Q: What does r²SCAN+U give for Ca2Cr(PO4)2·2H2O (space group P-1, triclinic)?
A: The mean spins with what they induce (Cr) is 4 μB.

Task: estimate the r2SCAN meta-GGA result for AgPdPtO4 (space group Imma, orthorhombic).
Answer: mean spins with what they induce (Pd) 1 μB